We ran r2SCAN+rVV10 on the reaction O-H* + Ru(EtCp)(dmpd) → O-Ru(EtCp)* + Hdmpd (Ru(EtCp)(dmpd) = (2,4-dimethylpentadienyl)(ethylcyclopentadienyl)ruthenium) at a full inhibitor layer of (dimethylamino)trimethylsilane (bound by SiMe3(NMe2) + H* → SiC3H9* + C2H7N; 2.8 per nm²), less one molecule per cell, on amorphous SiO2 with 4.1 OH per nm² (1.45 nm² cell) (remark: one patch of a glass that a learned potential made; the slab has a lower form) and found that its Bader charge of the reacting O atom at the transition state is -1.43 e, its Bader charge of the reacting H atom at the transition state is 0.49 e, its Bader charge of the reacting Ru atom at the transition state is 0.81 e and its Bader charge of the reacting C atom at the transition state is -0.17 e.

When Pt on Ga's site in zinc-blende GaAs (space group F-43m) is calculated with r2SCAN with HSE06 band edges (remark: unreliable, as a larger cell changes the relaxation energy greatly), the mean phonon energy ħω for hole capture at q = -1 is 20 meV.

When an O atom (bonded to 1 In, 1 Ga and 1 Zn; to 2 In, 1 Ga and 1 Zn without the defect; 2.42 Å from the defect) at interstitial H (charge +1; as a hydroxyl; nearest metals In at 2.6 Å, In at 2.6 Å, In at 2.7 Å, In at 2.8 Å and Zn at 3.5 Å) in amorphous In-Ga-Zn oxide (In:Ga:Zn = 5:1:6) is calculated with HSE06 on r2SCAN geometries (remark: such values missed their lab check; a learned potential made the glass; includes a lasting rearrangement of the glass), the ¹⁷O quadrupolar coupling constant C_Q is 5.41 MHz.

When Y on Li's site in ferroelectric LiNbO3 (space group R3c) is calculated with DD-RSH-CAM (remark: a further charge may be stable), the highest thermodynamically stable charge state is 2 e and the lowest stable charge state is 0.00 e.

We ran detailed balance with unit sticking on RPBE//rev-vdW-DF2 on Mo/N-terminated β-Mo₂N(001) with adsorbed MoBr₄ (remark: the same calculation in rev-vdW-DF2 missed its lab check on binding energies) and found that its log10(k_des/s⁻¹) at 200 °C is -22.3, its log10(k_des/s⁻¹) at 300 °C is -15.2 and its log10(k_des/s⁻¹) at 400 °C is -10.2.

When the electron-impact fragmentation of NH₂I gas into the cation NHI⁺ and the atomic anion H⁻ is calculated with ωB97M-V//ωB97X-D3(BJ) (remark: not checked against measurements; a ground state's spin is unsure), the thermochemical threshold at 0 K is 12.87 eV.

We ran ωB97M-V/C-PCM//B3LYP-D4 on the aqueous cleavage of the Si-Sn bond of SiF3-SnH3 (a cluster model of SiGeSn) by water (3 further explicit waters, in pure water, associative path) (remark: this method missed its lab check) and found that its Gibbs free energy of the fourth transition state (H transfer) relative to the separated reactants at 25 °C is 36.1 kJ/mol and its Gibbs free energy change from the separated reactants to the product complex at 25 °C is -59.7 kJ/mol.

When SiCl₃CH₃* → SiCl₂CH₃* + Cl* on Si-terminated HfSi(210) (b < c < a) is calculated with rev-vdW-DF2 (remark: this method missed its lab check), the activation energy from the adsorbed reactant is 0.32 eV and the transition-state energy relative to the gas-phase reactant is -0.39 eV.